Simulation summary

When cubic Ho3Pd8Bi4 [Fm-3m, #225] is calculated with r2SCAN meta-GGA (remark: 4f moments left out), the net spin moment is 0.00 μB per atom.

We ran r2SCAN meta-GGA on monoclinic RbNaPbO3 [C2/c, #15] and found that its net spin moment is 0.00 μB per atom.